Computed values

When rutile-structured TiO2 with 2 aluminum substituted for titanium and 1 missing oxygen atom per 16 formula units (film orientation: (110), biaxial strain: +2%, space group: Cm, configuration: lowest in energy found, axes: ideal rutile with a ≤ b, conditions: single domain, 0 K, fixed strain) is calculated with PBEsol (remark: the same calculation in r2SCAN+rVV10 missed its lab check; the rutile cell can't hold a distortion that may lower it; for one orientation of the dopants; the cell is polar, so this may be a frozen ferroelectric's response; r2SCAN+rVV10 missed a lab check of how strain shifts anatase's soft mode; undoped rutile TiO2 comes out much too soft), the induced polarization along the film normal at E = 1 MV/cm (softer bias polarity) is 4.52 μC cm⁻² and the dielectric energy storage density under 1 MV/cm perpendicular to the film for the softer field sign is 2.26 J/cm³.

When CCHCHCCHC* → CCHCHC* + CHC* on Co(0001) is calculated with r2SCAN+rVV10//rev-vdW-DF2 (remark: the same calculation in rev-vdW-DF2 missed its lab check; its magnetic state may differ from rev-vdW-DF2's; the saddle has no imaginary mode on a rigid slab; the barrier may be too low, as DFT didn't follow the whole path), the transition-state energy relative to the adsorbed reactant is 0.97 eV.

When Co(CO)2(NO) on the mixed aluminum/cobalt-terminated CoAl (110) surface is calculated with rev-vdW-DF2, the minimum Co-Co bond length between adsorbate and surface is 2.43 Å, the shortest Co–Al bond length between adsorbate and surface is 2.44 Å, the shortest C–Co bond length between adsorbate and surface is 1.82 Å, the Co–C bond length in the adsorbate is 1.98 Å, the C–O bond length in the adsorbate is 1.18 Å and the Co–N bond length in the adsorbate is 1.63 Å.

We ran r2SCAN+rVV10 with PBEsol's Born charges and ε∞ on rutile TiO2 with 2 Ga for Ti and 2 Ta for Ti in 8 formula units (lowest arrangement found, stress-free, space group Cm, the ideal rutile cell's axes a ≤ b, single domain at 0 K and fixed strain) (remark: this method missed its lab check; a very soft mode makes the permittivity uncertain along one axis; functionals disagree on whether it's polar; the cell is polar, so this may be a frozen ferroelectric's response; undoped rutile TiO2 comes out much too soft) and found that its lowest principal static k-value is 63.8, its principal static dielectric constant ε_2 (ε_1 ≤ ε_2 ≤ ε_3) is 68.0 and its ε_static (largest eigenvalue) is 268.

We ran transition-state theory on HSE06-D3(BJ)//r2SCAN+rVV10 with a ωB97M-V cluster correction on the reaction Si2H6(g) + Cl* → SiH3* + SiH3Cl(g) (exchange with a surface group; the two bonds swap partners) at a surface Si atom that is rebonded to a step on Cl-covered Si(001)-2×1 with rebonded SB steps (4.73 nm² cell) (remark: not checked against measurements) and found that its log10 of the rate coefficient in s⁻¹ for crossing the barrier out of the adsorbed state at 800 °C is 0.9 and its log10 of the rate coefficient in s⁻¹ for crossing the barrier out of the adsorbed state at 1000 °C is 2.6.

When the reaction YCl* + F* + SiCl4(g) → YCl2* + SiFCl3(g) at a top Y atom (originally bonded to 3 O and 3 F) on fluorinated Y2O3(111) surface of the bixbyite phase at a F coverage of 3.1 nm⁻² (A = 1.94 nm² per surface cell) is calculated with r2SCAN+rVV10 (remark: not checked against measurements; a state may be metastable), the ΔE_rxn for the ligand-uptake step is -0.48 eV.

We ran HSE06 on interstitial hydrogen near the interface between amorphous Al2O3 and bixbyite In2O3(001) (7.3 Å into the bixbyite In2O3 from interface 1, bonded to 1 O at charge +1, bonded to 2 In at charge -1) (remark: one site in one model; its depth differs with its charge) and found that its total spin magnetic moment (q = +1) is 0.00 μ_B, its shortest interatomic distance from the H atom to a bonded neighbour, O, charge state +1 is 0.988 Å and its intrinsic atomic orbital charge, H atom, q = +1 is 0.37 e.

We ran transition-state theory on r2SCAN+rVV10 on the reaction [C2H3O2]* + AlMe2(OiPr) → Me* + [C2H3O2]AlMe(OiPr)* (AlMe2(OiPr) = isopropoxodimethylaluminium) at a full inhibitor layer of acetic acid (bound by AcOH → C2H3O2* + ½ H2; 6.7 per nm²), less one molecule per cell, on bare Cu(111) slab (supercell area 1.48 nm², p_gas = 10 Pa) (remark: not checked against measurements; the product can fall back, so it assumes a further step that takes 1 s; with estimated vibrations) and found that its log10 of the net rate per site in s⁻¹ at 150 °C, ignoring competing reactions is 4.3, its log10 of the net rate per site in s⁻¹ at 250 °C, ignoring competing reactions is 4.3 and its log10 of the net rate per site in s⁻¹ at 350 °C, ignoring competing reactions is 3.2.

We ran LAK on r2SCAN geometries on an In atom (bonded to 5 O at 2.06 to 2.18 Å) in a-InGaZnO (In:Ga:Zn = 10:1:1) (undefected host, quenched structure no. 1) (remark: such values missed their lab check, which had only other elements; a learned potential made the glass) and found that its ¹¹⁵In nuclear quadrupole coupling constant (C_Q) is 203 MHz.

When one impact of a neutral 25 eV Ar atom on bare monoclinic HfO2(-111) (incident along the normal, aimed at a point 0.1 Å from the highest Hf atom, on a line that passes 1.69 Å from O at the top and 0.10 Å from Hf 0.9 Å below the top, slab at 0 K, at the moment of the greatest force on the projectile) is calculated with r2SCAN (remark: not checked against measurements; one trajectory, not a mean), the E_pot − E_pot(slab at rest, projectile at ∞) is 20.63 eV.

We ran r2SCAN on an O atom (bonded to 2 In and 2 Zn; to 3 In and 1 Zn without the defect; 3.96 Å from the defect) at an O vacancy holding two H (charge 0; as two H on metals; the missing O was bonded to 2 In and 1 Ga; nearest metals Ga at 1.8 Å, In at 2.3 Å, Zn at 2.8 Å, In at 2.9 Å and Zn at 3.5 Å) in amorphous phase of InGaZnO4 (270 K/ps quench) (remark: such values missed their lab check; a learned potential made the glass; includes a lasting rearrangement of the glass) and found that its NQCC C_Q for ¹⁷O is -3.01 MHz and its quadrupolar asymmetry parameter η_Q is 0.33.

When non-polar orthorhombic (Pbcn) Hf0.5Zr0.5O2 with Sn on 12.5% of the cation sites (stress-free, one quasi-random Hf14Zr14Sn4O64 cell) is calculated with HSE06 on r2SCAN+rVV10 geometries (remark: not checked against measurements), the calculated bandgap (counting any defect levels) is 5.79 eV.

We ran r2SCAN on Sc-substituted polar orthorhombic HfO2 with Sc on 6.25% of cation sites and 1.56% of the O sites vacant to compensate it ((001) layer strained biaxially by +3%, random alloy modelled by a single Hf30Sc2O63 SQS, no domain walls, long axis as 1 and polarization direction as 3, fluorite taken as the nonpolar reference) (remark: not checked against measurements) and found that its stiffness coefficient C11 is 55 GPa, its stiffness coefficient C22 is 329 GPa, its stiffness coefficient C33 is 328 GPa, its stiffness coefficient C23 is 83 GPa, its stiffness coefficient C13 is -2 GPa and its stiffness coefficient C12 is -13 GPa.

When one H2 molecule in borophosphosilicate glass with three B and two P to 14 Si (modelled as Si28B6P4O75) is calculated with PBE0-D3(BJ) on r2SCAN+rVV10 geometries (remark: not checked against measurements; the glass is a bond-switching model), the dissolution energy at the most favourable site (referenced to the free gas, negative for binding, 5-cell median) is -0.15 eV.

When (Ca, Mo) co-doped monoclinic HfO2 (P21/c) with 6.25% Ca and 6.25% Mo on the cation sites (zero external stress, random alloy modelled by one Hf28Ca2Mo2O64 SQS) is calculated with r2SCAN (remark: not checked against measurements), the shortest edge length of the pseudo-cubic unit cell is 5.120 Å, the second-longest pseudocubic lattice parameter is 5.189 Å and the maximum pseudocubic lattice parameter is 5.300 Å.

When the reaction Si-O + H2O → Si-OH + H-O of one molecule with one Si-O bond in a-La2Si2O7 (single reaction site chosen for low E_product, 1.62 Å bond, first shell of attacked Si: 4 O, of leaving O: 1 Si and 2 La, θ at O = 100° and 145° relative to the bond) is calculated with r2SCAN+rVV10 (remark: a learned potential made the glass; other bonds change too; a higher saddle may lie on the way), the transition-state ΔZPE with respect to the free molecule and the bare glass is 0.09 eV.

We ran rev-vdW-DF2 on the reaction MoO(OH)Cl2* → MoO2Cl2* + H* on Mo/N-terminated β-Mo2N(001) and found that its O–H distance in the transition state, breaking bond is 1.31 Å, its ν_imag of the transition state (magnitude, slab frozen) is 1467 1/cm, its net Bader charge of the adsorbate at the transition state is -1.23 e and its zero-point energy contribution to the forward activation barrier is -0.14 eV.

When the reaction Sn* + 4 F* + TMEDA(g) → Sn vacancy + SnF4(TMEDA)(g) (TMEDA = tetramethylethylenediamine) at a top Sn atom (originally bonded to 6 F) on SnF4 (001) (A = 1.65 nm² per surface cell) is calculated with RPBE//r2SCAN+rVV10 (remark: not checked against measurements), the total reaction energy per atom removed is 0.02 eV.

We ran RPBE on Mn at the fcc Rh Σ7 (321)[-111] symmetric tilt GB (one impurity atom per 0.81 nm²) (remark: the same calculation in r2SCAN missed its lab check) and found that its energy change on moving the solute from a substitutional site in bulk Rh to the most stable segregation site is -0.04 eV.

We ran rev-vdW-DF2 on Ti in place of one Si atom in the top plane of the Si-terminated hexagonal MoSi2(10-11) surface (remark: this method missed its lab check on pure metals) and found that its substitutional formation energy E_form (Ti supplied by solid titanium, Si removed to solid silicon) is 0.01 eV and its energy of the impurity at this site relative to the same kind of site 4.5 Å deep (negative means more stable here) is -0.48 eV.

We ran harmonic transition-state theory on optB88-vdW//rev-vdW-DF2 on the splitting of surface-bound NbCl into adsorbed niobium and chlorine atoms on Si-terminated NbSi2(10-12) (remark: the same calculation in rev-vdW-DF2 missed its lab check on barriers) and found that its log10(k_1/s⁻¹), forward step, T = 200 °C is -0.8, its log10(k_1/s⁻¹), forward step, T = 300 °C is 1.4 and its log10(k_1/s⁻¹), forward step, T = 400 °C is 3.0.

When the H2PO4⁻-assisted reaction Si(OH)F2-OSiH3 + H2O (aq, Si-O cleavage, SiO2 cluster model) (3 extra explicit H2O, [etchant] = 1 M, associative pathway) is calculated with ωB97M-V/C-PCM//B3LYP-D4 (remark: this method missed its lab check; in ωB97M-V/SMD it lies below a neighboring minimum, so is no barrier from that side), the Gibbs free energy change at 25 °C from the isolated reactants to the third transition state (transfer of hydrogen) is 27.8 kJ mol⁻¹.

We ran r2SCAN on a Zn atom (neighbours O at 1.92, 1.93 and 2.02 Å; H at 1.60 Å; nearest metal Zn at 2.64 Å; 1.6 Å from the defect) at an O vacancy holding two H (charge +2; as one H on metal and a hydroxyl; the missing O was bonded to 2 In and 2 Zn; nearest metals Zn at 1.8 Å, Zn at 2.3 Å, In at 2.5 Å, In at 2.6 Å and Zn at 2.8 Å) in a-InZnO (In:Zn = 1:3) (remark: not checked against measurements; a learned potential made the glass; without the cell's charged background, about 0.2 eV higher per unit of positive charge; with the core hole its sign may differ) and found that its initial-state Zn 1s core-level shift (CLS) from the mean Zn binding energy in the defect-free film is 0.84 eV and its initial-state zinc 1s core-electron binding energy minus that of the same atom without the defect is 0.82 eV.

When the aqueous reaction H2O + Al(OH)2(OAl(OH)2(H2O))(H2O) → Al(OH)3(H2O) + Al(OH)3(H2O) (pure water as a continuum only, non-dissociated solutes at 1 mol/L) is calculated with PBE0-D3(BJ)/SMD//B3LYP-D4 (remark: checked against only a few measurements), the ΔG_rxn at 25 °C is 43.2 kJ mol⁻¹.

We ran r2SCAN-D4//PBE0-D3(BJ) on the gas-phase reaction Zn(guan)2 → Zn(guan) + guan (guan: N,N'-diisopropyl-2-dimethylamidoguanidinato) (remark: not checked against measurements) and found that its DH_298 (bond dissociation enthalpy) is 353.6 kJ mol⁻¹.

When (dimethylamino)trimethylsilane adsorbed on Cu2O(100) surface bearing 5.6 bridging OH groups per nm², representing the native oxide of copper (slab cell with a surface area of 1.43 nm²) is calculated with optB88-vdW//r2SCAN+rVV10 (remark: not checked against measurements), the adsorption energy of the intact molecule, negative when bound is -1.04 eV.

We ran ωB97M(2)//PBE0-D3(BJ) on the gas-phase reaction Ta(OMe)5 → Ta(OMe)4 + OMe (remark: not checked against measurements) and found that its DH_298 (bond dissociation enthalpy) is 433.9 kJ mol⁻¹.

We ran a mean-field microkinetic model on rev-vdW-DF2 (worse than guessing on published processes) on thermal ALD of RuSi on Ru/Si-terminated CsCl-type RuSi(110) from Ru(dmbd)(CO)3, then SiH4, then H2 (doses: 10 Pa for 2 s then 100 Pa for 10 s then 100 Pa for 10 s, with 5 s purges, dmbd: 2,3-dimethylbutadiene) (remark: this model missed its lab check; growth from the precursor alone may be false; the model has no sink for the precursor's carbon, so any that stays limits growth; self-limited growth, off the film's composition, with solid SiC favoured) and found that its net Ru gain per ALD cycle at a substrate temperature of 400 °C is 2.4 atoms/nm² and its net Si gain per ALD cycle at a substrate temperature of 400 °C is 3.5 atoms/nm².

When Ru replacing Al (Ru_Al) in monoclinic ordered Ga0.125Al0.875N in Cm (chemically ordered alloy, 4b site, 4 N neighbors, mean bond length 1.89 Å) is calculated with DD-RSH-CAM (remark: less sure for a partly filled d or f shell), the triple donor level (3+/2+) above E_v is 0.37 eV, the triple donor level (3+/2+) below E_c is 5.61 eV, the double donor level (2+/+) above E_v is 1.17 eV, the double donor level (2+/+) below E_c is 4.82 eV, the donor level (+/0) above E_v is 3.15 eV and the donor level (+/0) below E_c is 2.84 eV.

When the reaction SiH3CH2CHCH2* → CH2CHCH2* + SiH3* on Ni-terminated δ-Ni2Si(100) (axes b < a < c) is calculated with RPBE//rev-vdW-DF2 (remark: not checked against measurements), the ΔE_rxn (species adsorbed separately) is -0.10 eV.

We ran HSE06 ΔSCF on r2SCAN+rVV10 geometries on a C atom (in a molecule with no bond to the surface; bonded to H, 2 C and Ru; one of 4 alike) of intact adsorbed tricarbonyl(1,3-cyclohexadiene)ruthenium on amorphous SiO2 with a surface OH density of 4.1 nm⁻² (adsorption density 0.69 nm⁻²) (remark: not checked against measurements; one small patch, and a learned potential made the glass; the surface is metastable, as it has a lower form) and found that its core-level C 1s binding-energy shift (relative to C bonded to H, 2 C and Ru in gaseous Ru(chd)(CO)3, 1.43, 1.51 and 2.22 Å from its heavy neighbours) is -0.36 eV.

We ran HSE06 on r2SCAN geometries on a Zn atom (neighbours O at 1.96, 2.04, 2.12 and 2.19 Å; H at 1.70 Å; nearest metal Zn at 2.86 Å; 1.7 Å from the defect) at interstitial H (charge 0; as H on metal; nearest metals Zn at 1.7 Å, Zn at 1.7 Å, Zn at 2.6 Å, Zn at 3.3 Å and Ga at 3.4 Å) in amorphous In-Ga-Zn oxide (In:Ga:Zn = 1:3:6) (remark: a learned potential made the glass; the structure isn't a minimum in HSE06; the isotropic part lacks core polarization; this form is never the stable one in HSE06) and found that its contact hyperfine coupling to the Zn-67 nucleus is 36.2 MHz, its principal ⁶⁷Zn hyperfine coupling constant of smallest magnitude is 30.0 MHz, its ⁶⁷Zn HFC tensor principal value of intermediate magnitude is 33.1 MHz and its ⁶⁷Zn hyperfine tensor eigenvalue of greatest magnitude is 45.5 MHz.